vdW-DF2 gives TaNbAs2 in Imm2 (+2.4% biaxial strain in the (001) plane, other dimensions held) a calculated bandgap of 0.00 eV.

GGA-PBEsol gives Ag in I4/mmm (remark: doubtful: the cell is unstable against strain in DFT) an elastic stiffness constant C11 of 105.8 GPa, an elastic stiffness constant C12 of 125.4 GPa, an elastic stiffness constant C13 of 113.5 GPa, an elastic stiffness constant C33 of 126.4 GPa and an elastic stiffness constant C44 of 61.93 GPa.

HISS predicts that CaYSeS in P4mm has a mean density of states in a window of roughly ±0.2 eV centred on EF of 0.245 states/eV per atom.

HSE gives Ta2Ti2S6TeSe in Cm a mean density of states in a window of roughly ±0.4 eV centred on EF of 0.348 states/eV per atom.

GGA-PBEsol predicts that Fe₇Si in I4/mmm has a net spin moment of 1.70 Bohr magnetons per atom.

HSE06+D3(BJ) gives C₅H₁₀N₂O₆ in P2₁ (4 GPa) (remark: doubtful: the cell isn't fully relaxed) a calculated smallest valence-to-conduction band gap at the same k-point of 6.551 eV.

r²SCAN predicts that AuCa₂C in Cmcm has an average volume per atom of 21.1 Å3/atom.

DFT-LDA predicts that Mn2CoZnC in P4/mmm has a mean density of states in a window of roughly ±0.2 eV centred on EF of 0.941 states/eV per atom, a spin polarisation in the vicinity of the Fermi level of -8.28 % and a largest atomic spin magnetic moment of 1.471 Bohr magnetons.

MACE-MPA-0 (machine-learned potential) gives SnHfPb₂O₆ in P4/mmm (remark: without LO-TO splitting) an ω_max(Γ) of 716 cm-1.

PET-MAD-S 1.6 (machine-learned potential) gives Hf4Ag3PdCu4 in Cmmm a Hill shear modulus of 34.65 GPa, a Young's modulus E in the Hill approximation of 95.30 GPa, a highest zone-center phonon frequency of the computed cell of 205.0 cm-1, a configurational energy (I4mm ordering taken as zero) of 3.102 meV per atom, a ν_VRH of 0.375 and a polycrystalline longitudinal sound velocity of 3.853 km s⁻¹.

vdW-DF gives NiPt₅Sb in P4/mmm a net spin moment of 0.00 Bohr magnetons per atom.

r²SCAN gives BiGd₂O₂ in I4/mmm a net spin moment of 2.80 Bohr magnetons per atom.

EAM (force field) gives L10 FeNi in P4/mmm ([001]–[110] shear strain: +4.5%) a total energy per atom referenced to zero strain of 21.56 meV per atom and a shearing stress of 14.71 GPa.

PBEsol+SOC predicts that MnHgTe₂ in P3m1 (remark: not the ground state) has a mean density of states in a window of roughly ±0.2 eV centred on EF of 0.193 states/eV per atom, a largest atomic spin magnetic moment of 4.209 Bohr magnetons and a maximum absolute site-resolved orbital moment m_orb of 0.029 Bohr magnetons.

r²SCAN gives Be₂Sn₂PbTe₅ in I4mm an E_f of -0.05 eV atom⁻¹.

PBEsol+DMFT gives FeMoO4 in Cmcm (on the lattice of CuMoO4) a largest lasting magnetic moment of any d shell in the paramagnetic regime of 3.788 Bohr magnetons and a largest instantaneous d-shell magnetic moment of 3.821 Bohr magnetons.

CHGNet 0.3.0 (machine-learned potential) gives PtPd₄Mn in C2/m ((001) in-plane biaxial strain of +2%) an average volume per atom of 15.5 Å3/atom.

PET-OMAD-S+D3(BJ) (machine-learned potential) gives Hg2Be4SeTe5 in P3m1 (remark: without LO-TO splitting) an ω_max(Γ) of 537 cm-1.

rev-vdW-DF2 gives Bi₂PbTe₂Se₂ in P2/m (+3% uniaxial strain parallel to [100]) (remark: doubtful: the gap is so narrow that the bands may be inverted) a reciprocal of the direction-averaged inverse hole effective mass of 0.139 m_e.

MACE-MPA-0 (machine-learned potential) gives Cd3ZnS2Te2 in R3m an elastic stiffness constant C44 of 13.52 GPa, a ν_VRH of 0.339, a polycrystalline longitudinal sound velocity of 3.552 km s⁻¹, an isotropic aggregate VS of 1.752 km s⁻¹ and a Debye temperature from elastic constants of 189.4 K.

GGA-PBEsol gives Fe₂SrO₆ in P6₃/mcm (remark: not the ground state) a net spin moment of 0.67 Bohr magnetons per atom.

PBE0 gives W₂ZnY₂Pb₂O₁₂ in R3̄ (+1% (0001) biaxial strain, out-of-plane dimension fixed) a calculated smallest valence-to-conduction band gap at the same k-point of 4.528 eV.

HSE gives orthorhombic Cr₂B (+3.6% (001) biaxial strain, out-of-plane dimension fixed) a mean density of states in a window of roughly ±0.4 eV centred on EF of 0.496 states/eV per atom, a total energy per atom referenced to zero strain of 54.75 meV per atom and an average in-plane stress (tensile positive) of 24.80 GPa.

mTASK predicts that ordered CrSb₀.₂₅P₁.₇₅ in P1 (20 GPa) has a mean density of states in a window of roughly ±0.4 eV centred on EF of 0.249 states/eV per atom.